r2SCAN meta-GGA gives CsGaH3 (space group P-1) an occupation n_1s per H atom of 1.2 and a mean energy of the filled hydrogen 1s states measured from the valence band edge of -2.62 eV.

r2SCAN meta-GGA gives NaTlTiO3 (space group C2/c) an occupation n_6s per Tl atom of 1.8, a mean energy of the filled thallium 6s states measured from the valence band edge of -3.58 eV, an occupation n_6p per Tl atom of 0.6, a mean energy of the filled thallium 6p states measured from the valence band edge of -2.65 eV, an occupation n_3d per Ti atom of 2.0 and a mean energy of the filled titanium 3d states measured from the valence band edge of -2.83 eV.

r²SCAN+rVV10 predicts that Fr2NaAmBr6 (space group Fm-3m) has an occupation n_6d per Am atom of 2.0, an occupation n_5f per Am atom of 6.3, a mean energy of the filled americium 5f states measured from the valence band edge of -0.74 eV, an occupation n_4p per Br atom of 5.5 and a mean energy of the filled bromine 4p states measured from the valence band edge of -2.00 eV.

r²SCAN+rVV10 gives C8H16N4S2 (space group C2/c) an occupation n_3p per S atom of 4.4 and a mean energy of the filled sulfur 3p states measured from the valence band edge of -1.85 eV.